First-principles data

Compound & Space group & Case & Theory & Result \\
\hline
V3WSi2 & #42 & - & HSE & N(E) within ~0.2 eV of E_F 0.474 states/eV per atom; Hill-averaged shear modulus G_H 120.6 GPa; VRH Young's modulus 308.8 GPa; polycrystalline Poisson's ratio ν (Hill average) 0.281; v_L (polycrystal) 6.961 km s⁻¹; polycrystalline shear wave velocity 3.843 km s⁻¹ \\
3R-TaS2 & #160 & -1% [0001] uniaxial strain & HSE06+D3(BJ) & N(E) within ~0.2 eV of E_F 0.585 states/eV per atom; ⟨v_F⟩ 3.501 10⁵ m/s; E_strain 0.501 meV atom⁻¹; uniaxial stress (tension positive) -0.873 GPa \\
LiCo2P2 & #139 & cell parameters taken from MgCo2P2 & r²SCAN & N(E) within ~0.2 eV of E_F 0.576 states/eV per atom \\
BaAu2Ga2 & I4/mmm & +0.75% uniaxial strain along [001] & r²SCAN & N(E) within ~0.2 eV of E_F 0.530 states/eV per atom; E_strain 0.190 meV atom⁻¹; uniaxial stress (tension positive) 0.303 GPa \\
ordered VW0.5Mo0.5 & #225 & external pressure of 6 GPa & v2-sregTM & N(E) within ~0.2 eV of E_F 0.738 states/eV per atom; ⟨v_F⟩ 6.095 10⁵ m/s \\
WAl & P-6m2 & - & optB88-vdW & N(E) within ~0.2 eV of E_F 0.603 states/eV per atom; ⟨v_F⟩ 6.471 10⁵ m/s \\
MnP-type PtGe & #62 & biaxially strained by +1.5% in the (001) plane & HSE12s & N(E) within ~0.2 eV of E_F 0.197 states/eV per atom; E_strain 5.680 meV atom⁻¹; avg. in-plane stress (+ = tension) 3.624 GPa \\
Ba2TaSnO6 & #123 & -0.75% [110] uniaxial strain & HISS & N(E) within ~0.2 eV of E_F 0.082 states/eV per atom; E_strain 0.589 meV atom⁻¹; uniaxial stress (tension positive) -1.804 GPa \\
SrMgCd5 & #119 & - & DFT-LDA & N(E) within ~0.2 eV of E_F 0.331 states/eV per atom \\
HfRu3B & #221 & - & r²SCAN & N(E) within ~0.2 eV of E_F 0.445 states/eV per atom \\
Ti2Sn & #139 & +1.2% shear, axes [001] and [100] & WC & N(E) within ~0.2 eV of E_F 1.093 states/eV per atom; ⟨v_F⟩ 1.859 10⁵ m/s \\
MnRh2Al3 & #123 & - & AM05 & N(E) within ~0.2 eV of E_F 0.485 states/eV per atom; electron spin polarization in an energy window around E_F -64.47 %; maximum spin magnetic moment on a single atom 1.675 μB \\